First-principles data

| Formula | Symmetry | Case | Functional | Remark | Result |
|---|---|---|---|---|---|
| ilmenite-type TiZnO<sub>3</sub> | - | - | PBEsol+DMFT | - | max. long-lived d moment (PM state) 0.039 Bohr magnetons; maximum instantaneous local moment of a d shell 1.172 Bohr magnetons |
| NiCrLa<sub>2</sub>O<sub>6</sub> | R-3, #148 | - | PBEsol+DMFT | - | max. long-lived d moment (PM state) 1.954 Bohr magnetons; maximum instantaneous local moment of a d shell 2.278 Bohr magnetons |
| Fe2CoMn3 | P2/m | - | PBEsol+DMFT | not the ground state | max. long-lived d moment (PM state) 0.860 Bohr magnetons; maximum instantaneous local moment of a d shell 2.204 Bohr magnetons; ratio of the quasiparticle effective mass to the band mass 1.852 |
| ZnRuMg<sub>2</sub> | Imm2, #44 | - | PBEsol+DMFT | - | max. long-lived d moment (PM state) 0.104 Bohr magnetons; maximum instantaneous local moment of a d shell 1.286 Bohr magnetons; ratio of the quasiparticle effective mass to the band mass 1.124 |
| Al<sub>3</sub>Co<sub>4</sub>Si | Im-3m, #229 | - | PBEsol+DMFT | - | max. long-lived d moment (PM state) 0.257 Bohr magnetons; maximum instantaneous local moment of a d shell 1.319 Bohr magnetons; ratio of the quasiparticle effective mass to the band mass 1.523 |
| Pt<sub>2</sub>Ta<sub>5</sub>V | P-4m2, #115 | - | PBEsol+DMFT | - | max. long-lived d moment (PM state) 0.643 Bohr magnetons; maximum instantaneous local moment of a d shell 1.970 Bohr magnetons; ratio of the quasiparticle effective mass to the band mass 1.169 |
| PtNi3 | R-3m | - | PBEsol+DMFT | - | max. long-lived d moment (PM state) 0.437 Bohr magnetons; maximum instantaneous local moment of a d shell 1.066 Bohr magnetons; ratio of the quasiparticle effective mass to the band mass 2.501 |
| Al<sub>3</sub>RhIr<sub>2</sub> | Cmmm, #65 | (001) in-plane biaxial strain of +1% | PBEsol+DMFT | - | max. long-lived d moment (PM state) 0.074 Bohr magnetons; maximum instantaneous local moment of a d shell 1.120 Bohr magnetons; ratio of the quasiparticle effective mass to the band mass 1.054 |
| WV | Cmme, #67 | - | PBEsol+DMFT | - | max. long-lived d moment (PM state) 0.201 Bohr magnetons; maximum instantaneous local moment of a d shell 1.871 Bohr magnetons; ratio of the quasiparticle effective mass to the band mass 1.194 |
| B2 AlRu | Pm-3m, #221 | [111] axis strained uniaxially by -1.5% | PBEsol+DMFT | - | max. long-lived d moment (PM state) 0.128 Bohr magnetons; maximum instantaneous local moment of a d shell 1.406 Bohr magnetons; ratio of the quasiparticle effective mass to the band mass 1.201 |
| NbPt2Se4Te2 | C2/m | on the lattice of VPt2Se4Te2 | PBEsol+DMFT | - | max. long-lived d moment (PM state) 0.738 Bohr magnetons; maximum instantaneous local moment of a d shell 1.819 Bohr magnetons; ratio of the quasiparticle effective mass to the band mass 1.421 |
| GaMnSi | I4/mmm, #139 | (001) in-plane biaxial strain of +1% | PBEsol+DMFT | - | max. long-lived d moment (PM state) 0.283 Bohr magnetons; maximum instantaneous local moment of a d shell 1.823 Bohr magnetons; ratio of the quasiparticle effective mass to the band mass 1.297 |
| Al<sub>2</sub>Ni | Immm, #71 | - | PBEsol+DMFT | - | max. long-lived d moment (PM state) 0.035 Bohr magnetons; maximum instantaneous local moment of a d shell 0.943 Bohr magnetons; ratio of the quasiparticle effective mass to the band mass 1.091 |
| TaNbWSi6 | P2 | - | PBEsol+DMFT | - | max. long-lived d moment (PM state) 0.073 Bohr magnetons; maximum instantaneous local moment of a d shell 1.706 Bohr magnetons; ratio of the quasiparticle effective mass to the band mass 1.023 |
| CuNi<sub>2</sub>Fe | P4/mmm, #123 | - | PBEsol+DMFT | - | max. long-lived d moment (PM state) 2.236 Bohr magnetons; maximum instantaneous local moment of a d shell 2.593 Bohr magnetons |
| WTiC | Pmn2<sub>1</sub>, #31 | - | PBEsol+DMFT | - | max. long-lived d moment (PM state) 0.045 Bohr magnetons; maximum instantaneous local moment of a d shell 1.558 Bohr magnetons; ratio of the quasiparticle effective mass to the band mass 1.057 |